First-principles data

compound; system; method; remark; stable charge across the gap of GaAs [e]
HfO2/GaAs(110) interface with a nearby oxygen vacancy; in amorphous HfO2, 4.2 Å from interface 1, where the upper (110) face of GaAs meets HfO2, with 4 bonds to Hf; r2SCAN meta-GGA; "one site in one model; shallow levels aren't counted; the defect moves or rebonds away from this site; a lower structure may be missing"; 2